r²SCAN+U+rVV10 predicts that Tl2SrFeCl6 (space group P21/c) has a mean Bader basin volume (Tl) of 31.2 Å³, a mean Bader basin volume (Sr) of 18.1 Å³, a mean Bader basin volume (Fe) of 10.9 Å³ and a mean Bader basin volume (Cl) of 30.6 Å³.
r²SCAN+U gives MnHfF6 (space group Fm-3m) a mean Bader basin volume (Mn) of 10.0 Å³, a mean Bader basin volume (Hf) of 9.8 Å³ and a mean Bader basin volume (F) of 16.9 Å³.
DFT (r2SCAN) predicts that HfTa2Ga (space group Cmcm) has a mean Bader basin volume (Hf) of 16.6 Å³, a mean Bader basin volume (Ta) of 17.8 Å³ and a mean Bader basin volume (Ga) of 21.9 Å³.
DFT (r2SCAN) gives Ag2Cu(NO3)4 (space group P-1) a mean Bader basin volume (Ag) of 19.0 Å³, a mean Bader basin volume (Cu) of 10.5 Å³, a mean Bader basin volume (N) of 5.7 Å³ and a mean Bader basin volume (O) of 13.5 Å³.
DFT (r2SCAN) predicts that Tm4Mn4Sn7 (space group I4/mmm) has a mean Bader basin volume (Tm) of 17.4 Å³, a mean Bader basin volume (Mn) of 14.9 Å³ and a mean Bader basin volume (Sn) of 29.0 Å³.
DFT (r2SCAN) gives Li6H4O (space group Cmcm) a mean Bader basin volume (Li) of 3.3 Å³, a mean Bader basin volume (O) of 18.6 Å³ and a mean Bader basin volume (H) of 13.0 Å³.
r²SCAN+rVV10 predicts that AgHgI (space group Pm) has a mean Bader basin volume (Ag) of 20.7 Å³, a mean Bader basin volume (Hg) of 30.2 Å³ and a mean Bader basin volume (I) of 38.6 Å³.
DFT (r2SCAN) gives Zr3Rh2PtAl3 (space group P-62m) a mean Bader basin volume (Zr) of 14.1 Å³, a mean Bader basin volume (Rh) of 27.0 Å³, a mean Bader basin volume (Pt) of 31.7 Å³ and a mean Bader basin volume (Al) of 9.5 Å³.